Simulation summary

* Mn₃CoFe₂ [P2/m], under 8 GPa: DFT (PBEsol) electronic density of states near the Fermi level (within about 0.4 eV) 1.248 states/eV per atom, largest single-site spin moment (m_max) 1.042 μ_B
* ordered W₀.₇₅Mo₀.₂₅Si₂ [Cmmm], (010) in-plane biaxial strain of +1.2%: DFT (PBEsol) electronic density of states near the Fermi level (within about 0.4 eV) 0.129 states/eV per atom, strain energy per atom 6.004 meV/atom, average of the two in-plane principal stresses (tension taken as positive) 6.000 GPa
* Ag5Al7 [Amm2]: HSE06 hybrid DFT electronic density of states near the Fermi level (within about 0.4 eV) 0.256 states/eV per atom
* Co₈Fe₂WTa [P4̄m2]: DFT (PBEsol) electronic density of states near the Fermi level (within about 0.4 eV) 1.301 states/eV per atom, spin polarization P close to the Fermi level -49.64 %, largest single-site spin moment (m_max) 2.577 μ_B
* BTl₃Al₃Sb₇ [R3m]: DFT (PBEsol) electronic density of states near the Fermi level (within about 0.4 eV) 0.138 states/eV per atom
* Ga₅AlCu₂Ni₂Ir₂ [I4mm], under 4 GPa: DFT (PBEsol) electronic density of states near the Fermi level (within about 0.4 eV) 0.303 states/eV per atom
* ordered V₃Te₀.₅Se₀.₅ [P3]: HSE06 hybrid DFT electronic density of states near the Fermi level (within about 0.4 eV) 0.447 states/eV per atom
* PdCoB₂ [P2₁/c]: r2SCAN meta-GGA electronic density of states near the Fermi level (within about 0.4 eV) 0.443 states/eV per atom
* SnFe₃Y₃ [Cmcm]: DFT (PBEsol) electronic density of states near the Fermi level (within about 0.4 eV) 1.099 states/eV per atom, spin polarization P close to the Fermi level -15.71 %, G_VRH 40.11 GPa, Hill Young's modulus E_H 105.0 GPa, largest single-site spin moment (m_max) 0.620 μ_B, ν_H 0.309
* Ag₅PtNi₃ [Imm2], spins antiparallel between neighbouring (100) planes: vdW-DF-C09 (remark: doubtful: a label or description may not fit the structure that was computed) electronic density of states near the Fermi level (within about 0.4 eV) 1.072 states/eV per atom, largest single-site spin moment (m_max) 0.371 μ_B
* GePb₈C₃ [P3m1]: optB88-vdW electronic density of states near the Fermi level (within about 0.4 eV) 0.426 states/eV per atom
* NiY₂Ge₃ [P6/mmm], +3% biaxial (112̄0) strain at constant perpendicular cell length: r2SCAN meta-GGA electronic density of states near the Fermi level (within about 0.4 eV) 0.369 states/eV per atom, strain energy per atom 22.30 meV/atom, average of the two in-plane principal stresses (tension taken as positive) 5.863 GPa
* Al₈Cu₃Nb [C222], under 12 GPa: r2SCAN meta-GGA electronic density of states near the Fermi level (within about 0.4 eV) 0.289 states/eV per atom
* Cr₃Ba₆O₁₄ [P3], using the Ba₆Mo₃O₁₄ cell parameters: DFT (PBEsol) electronic density of states near the Fermi level (within about 0.4 eV) 0.447 states/eV per atom, spin polarization P close to the Fermi level 74.21 %, largest single-site spin moment (m_max) 1.151 μ_B
* CuNbMo14 [Cmmm]: r2SCAN meta-GGA electronic density of states near the Fermi level (within about 0.4 eV) 0.625 states/eV per atom
* PtCo₃Fe₄B₄ [Amm2]: MS1 electronic density of states near the Fermi level (within about 0.4 eV) 0.437 states/eV per atom, spin polarization P close to the Fermi level -26.20 %, largest single-site spin moment (m_max) 2.493 μ_B